formula & system & method & remark & ²H C_Q [MHz] & η$_{Q}$ \\
\hline
amorphous InGaZnO$_{4}$ & H atom (neighbours Zn at 1.67 Å (which has 3 O), Zn at 1.68 Å (3 O); nearest O at 2.61 and 2.72 Å) at interstitial H (charge -1; as H on metal; nearest metals Zn at 1.7 Å, Zn at 1.7 Å, In at 2.6 Å, Ga at 3.3 Å and Zn at 3.3 Å) & r²SCAN & such values missed their lab check, which had only other elements; a learned potential made the glass; usually not the lowest form at this charge & 0.069 & 0.23 \\
amorphous phase of In-Ga-Zn-O with 5:1:6 cation stoichiometry & H atom (neighbours In at 1.84 Å (which has 5 O), Zn at 2.21 Å (4 O); nearest O at 2.63 and 2.67 Å) at interstitial H (charge -1; as H on metal; nearest metals In at 1.8 Å, Zn at 2.2 Å, Zn at 2.5 Å, Zn at 3.2 Å and In at 3.3 Å) & HSE06 on r2SCAN geometries & such values missed their lab check, which had only other elements; a learned potential made the glass; usually not the lowest form at this charge & 0.047 & 0.17 \\
amorphous In-Ga oxide (In:Ga = 3:1) & H atom (neighbours In at 2.00 Å (which has 6 O), In at 2.04 Å (5 O), In at 2.17 Å (5 O); nearest O at 2.66 and 2.72 Å) at an O vacancy holding one H (charge +1; as H on metal; the missing O was bonded to 3 In; nearest metals In at 2.0 Å, In at 2.1 Å, In at 2.2 Å, In at 3.7 Å and In at 3.7 Å) & r²SCAN & such values missed their lab check, which had only other elements; a learned potential made the glass & -0.033 & 0.43 \\
amorphous In-Ga oxide (In:Ga = 2:1) & H atom (of a hydroxyl; nearest O at 1.009 and 1.62 Å; its O has Ga at 1.98 Å (which has 3 O), In at 2.28 Å (5 O), In at 2.30 Å (6 O)) at interstitial H (charge -1; as a hydroxyl; nearest metals Ga at 2.4 Å, In at 2.7 Å, In at 2.8 Å, In at 2.8 Å and In at 3.2 Å) & r²SCAN & such values missed their lab check, which had only other elements; a learned potential made the glass; it may ionize in a larger cell; metals trap two of the electrons, and in HSE06 such forms are almost never as stable as charge +1 & 0.175 & 0.07 \\
amorphous In-Ga-Zn oxide (In:Ga:Zn = 1:1:4) & H atom (neighbours Ga at 1.60 Å (which has 3 O), In at 2.21 Å (5 O); nearest O at 2.56 and 2.66 Å) at an O vacancy holding one H (charge -1; as H on metal; the missing O was bonded to 1 In, 1 Ga and 1 Zn; nearest metals Ga at 2.0 Å, In at 2.1 Å, Zn at 2.4 Å, In at 3.2 Å and Zn at 3.5 Å) & LAK on r2SCAN geometries & such values missed their lab check, which had only other elements; a learned potential made the glass; it may ionize in a larger cell; metals trap two of the electrons, and in HSE06 such forms are almost never as stable as charge +1 & 0.064 & 0.32 \\
amorphous In-Zn oxide (In:Zn = 5:1) & H atom (of a hydroxyl; nearest O at 0.966 and 2.24 Å; its O has Zn at 2.03 Å (which has 5 O), In at 2.15 Å (5 O), In at 2.30 Å (6 O)) at an O vacancy holding two H (charge +2; as one H on metal and a hydroxyl; the missing O was bonded to 4 In and 1 Zn; nearest metals Zn at 2.0 Å, In at 2.3 Å, In at 2.6 Å, In at 2.7 Å and In at 2.8 Å) & HSE06 on r2SCAN geometries & such values missed their lab check, which had only other elements; a learned potential made the glass & 0.300 & 0.01 \\
amorphous In-Ga-Zn oxide (In:Ga:Zn = 1:3:2) & H atom (neighbours In at 1.79 Å (which has 3 O), In at 1.79 Å (5 O); nearest O at 2.36 and 2.54 Å) at an O vacancy holding two H (charge 0; as two H on metals; the missing O was bonded to 2 In, 1 Ga and 1 Zn; nearest metals In at 1.6 Å, Ga at 1.8 Å, Zn at 2.7 Å, In at 3.3 Å and Ga at 3.8 Å) & HSE06 on r2SCAN geometries & such values missed their lab check, which had only other elements; a learned potential made the glass; the structure isn't a minimum in HSE06; includes a lasting rearrangement of the glass & 0.083 & 0.34 \\
amorphous In-Ga oxide (In:Ga = 1:2) & H atom (of a hydroxyl; nearest O at 1.000 and 1.61 Å; its O has In at 2.13 Å (which has 6 O), In at 2.19 Å (5 O), In at 2.30 Å (6 O)) at interstitial H (charge +1; as a hydroxyl; nearest metals Ga at 2.5 Å, In at 2.6 Å, In at 2.6 Å, In at 2.9 Å and In at 2.9 Å) & r²SCAN & such values missed their lab check, which had only other elements; a learned potential made the glass; includes a lasting rearrangement of the glass & 0.193 & 0.10 \\
amorphous In-Ga-Zn oxide (In:Ga:Zn = 10:1:1) & H atom (neighbours In at 1.80 Å (which has 5 O), In at 1.83 Å (5 O); nearest O at 2.60 and 2.64 Å) at interstitial H (charge -1; as H on metal; nearest metals In at 1.8 Å, In at 1.8 Å, In at 3.2 Å, In at 3.3 Å and In at 3.5 Å) & r²SCAN & such values missed their lab check, which had only other elements; a learned potential made the glass; usually not the lowest form at this charge; includes a lasting rearrangement of the glass & 0.095 & 0.04 \\
amorphous phase of In-Ga-Zn-O with 2:3:1 cation stoichiometry & H atom (neighbours Ga at 1.69 Å (which has 4 O), In at 1.93 Å (5 O); nearest O at 2.55 and 2.64 Å) at an O vacancy holding one H (charge -1; as H on metal; the missing O was bonded to 1 In and 2 Ga; nearest metals Ga at 2.0 Å, In at 2.1 Å, Ga at 2.2 Å, Ga at 2.6 Å and Ga at 3.4 Å) & LAK on r2SCAN geometries & such values missed their lab check, which had only other elements; a learned potential made the glass; it may ionize in a larger cell; metals trap two of the electrons, and in HSE06 such forms are almost never as stable as charge +1 & 0.072 & 0.21 \\
amorphous phase of In-Ga-Zn-O with 4:1:1 cation stoichiometry & H atom (of a hydroxyl; nearest O at 0.985 and 1.81 Å; its O has In at 2.11 Å (which has 5 O), Zn at 2.12 Å (4 O), Zn at 2.42 Å (5 O)) at interstitial H (charge -1; as a hydroxyl; nearest metals Zn at 2.3 Å, Ga at 2.5 Å, In at 2.5 Å, Zn at 2.7 Å and Ga at 2.8 Å) & HSE06 on r2SCAN geometries & such values missed their lab check, which had only other elements; a learned potential made the glass; it may ionize in a larger cell; metals trap two of the electrons, and in HSE06 such forms are almost never as stable as charge +1 & 0.230 & 0.06 \\
non-crystalline In-Zn oxide of metal composition In:Zn = 1:1 & H atom (of a hydroxyl; nearest O at 1.008 and 1.60 Å; its O has Zn at 2.04 Å (which has 4 O), In at 2.21 Å (6 O), In at 2.25 Å (6 O)) at interstitial H (charge +1; as a hydroxyl; nearest metals In at 2.3 Å, Zn at 2.5 Å, In at 2.6 Å, In at 2.6 Å and In at 2.9 Å) & HSE06 on r2SCAN geometries & such values missed their lab check, which had only other elements; a learned potential made the glass & 0.177 & 0.14 \\